First-principles data

am-Al₂O₃ with a surface OH concentration of 7.2 per nm², N atom (bonded to 2 C and Si, and to Al of the surface) of intact adsorbed SiH2(NEt2)2, surface concentration Γ = 0.45 nm⁻² / HSE06 ΔSCF on r2SCAN+rVV10 geometries (remark: its lab check passed, but had no case like this; one small patch, and a learned potential made the glass; the surface is metastable, as it has a lower form) / core-level N 1s binding energy (from the vacuum level of the adsorbate-free surface, calibrated to one measured line) 404.51 eV
dissociation of adsorbed AlCl₂I into AlClI* and Cl* on Al-terminated Ni₂Al₃(101̄1) / rev-vdW-DF2 (remark: this method missed its lab check) / activation barrier from the adsorbed reactant 0.38 eV / energy of the transition state relative to the gas-phase reactant -2.32 eV